r2SCAN+rVV10 gives CaBi4 (space group C2/c) a color coordinate L* of 84, a redness (a*) of 0.00, a CIELAB yellow-blue coordinate b* of 0.00 and a C* of 0.00.
DFT-r2SCAN gives Sc2Rh12P7 (space group P-6) a color coordinate L* of 76, a redness (a*) of -1, a CIELAB yellow-blue coordinate b* of 0.00 and a C* of 1.
DFT-r2SCAN predicts that VNi9Ge2 (space group P4/mmm) has a color coordinate L* of 85, a redness (a*) of -2, a CIELAB yellow-blue coordinate b* of 4 and a C* of 5.
DFT-r2SCAN predicts that hexagonal ErPdAl has a color coordinate L* of 75, a redness (a*) of 0.00, a CIELAB yellow-blue coordinate b* of 2 and a C* of 2.
DFT-r2SCAN predicts that Sr2Ag3Ge (space group Pmm2) has a color coordinate L* of 76, a redness (a*) of -5, a CIELAB yellow-blue coordinate b* of -5 and a C* of 7.
DFT-r2SCAN predicts that PrCuSb2 (space group P4/nmm) has a color coordinate L* of 74, a redness (a*) of 2, a CIELAB yellow-blue coordinate b* of 1 and a C* of 2.
r2SCAN+rVV10 predicts that Ca2NiZn (space group R3m) has a color coordinate L* of 83, a redness (a*) of -3, a CIELAB yellow-blue coordinate b* of 4 and a C* of 5.
DFT-r2SCAN predicts that Mg2Pt3Au3 (space group Pmmm) has a color coordinate L* of 83, a redness (a*) of -3, a CIELAB yellow-blue coordinate b* of 2 and a C* of 3.
DFT-r2SCAN predicts that EuYbSi4N7 (space group P63mc) has a color coordinate L* of 48, a redness (a*) of 0.00, a CIELAB yellow-blue coordinate b* of -2 and a C* of 2.
DFT-r2SCAN predicts that ScNiIn (space group P-62m) has a color coordinate L* of 79, a redness (a*) of 1, a CIELAB yellow-blue coordinate b* of 4 and a C* of 4.
DFT-r2SCAN gives Ta6NiRh (space group Pm-3) a color coordinate L* of 84, a redness (a*) of 1, a CIELAB yellow-blue coordinate b* of -2 and a C* of 2.
DFT-r2SCAN predicts that Ba2Mg3Pd2 (space group C2/m) has a color coordinate L* of 79, a redness (a*) of 3, a CIELAB yellow-blue coordinate b* of 7 and a C* of 7.
DFT-r2SCAN predicts that TaNb14In (space group P4/mmm) has a color coordinate L* of 82, a redness (a*) of 5, a CIELAB yellow-blue coordinate b* of 7 and a C* of 9.
DFT-r2SCAN gives LuRhPo (space group F-43m) a color coordinate L* of 69, a redness (a*) of 1, a CIELAB yellow-blue coordinate b* of -1 and a C* of 1.
DFT-r2SCAN gives Sc2CoAuC (space group P4/mmm) a color coordinate L* of 72, a redness (a*) of -3, a CIELAB yellow-blue coordinate b* of -4 and a C* of 5.
DFT-r2SCAN predicts that Sc2NiPt2Zn (space group Ibam) has a color coordinate L* of 81, a redness (a*) of -2, a CIELAB yellow-blue coordinate b* of 2 and a C* of 3.
DFT-r2SCAN gives Pd3Pt4Zn2 (space group C2/m) a color coordinate L* of 85, a redness (a*) of 1, a CIELAB yellow-blue coordinate b* of 6 and a C* of 6.
DFT-r2SCAN predicts that NaPt2Ga2 (space group P4/mbm) has a color coordinate L* of 78, a redness (a*) of 0.00, a CIELAB yellow-blue coordinate b* of 10 and a C* of 10.
DFT-r2SCAN predicts that Y2RuCu (space group P4/mmm) has a color coordinate L* of 80, a redness (a*) of -4, a CIELAB yellow-blue coordinate b* of 8 and a C* of 9.
DFT-r2SCAN gives PtAsO4 (space group I41md) a color coordinate L* of 65, a redness (a*) of -2, a CIELAB yellow-blue coordinate b* of 23 and a C* of 23.
DFT-r2SCAN gives Sc4SnC2Te (space group P-6m2) a color coordinate L* of 74, a redness (a*) of 3, a CIELAB yellow-blue coordinate b* of 12 and a C* of 12.
DFT-r2SCAN predicts that Sr3Ga4Sn2 (space group C2/m) has a color coordinate L* of 75, a redness (a*) of -2, a CIELAB yellow-blue coordinate b* of 5 and a C* of 5.
DFT-r2SCAN predicts that Ca2Ir2GaSn3 (space group Cm) has a color coordinate L* of 73, a redness (a*) of 1, a CIELAB yellow-blue coordinate b* of 3 and a C* of 3.
r2SCAN+rVV10 predicts that Ca2InBi4 (space group I4/mmm) has a color coordinate L* of 86, a redness (a*) of 1, a CIELAB yellow-blue coordinate b* of 3 and a C* of 3.